Computed values

When a neutral Si atom on Ge's site in (111) face of germanium capped with hydrogen atoms (1.25 nm² cell) is calculated with r²SCAN+rVV10, the average Si–host bond length in the topmost atomic layer is 2.40 Å, the mean Si–host bond length d_avg at a site in the second atomic layer is 2.40 Å, the mean Si–host bond distance with Si in the 3rd atomic layer is 2.41 Å, the mean length of the Si atom's bonds to the host (in the fourth atomic layer) is 2.41 Å and the mean length of the Si atom's bonds to the host (in the eighth atomic layer) is 2.41 Å.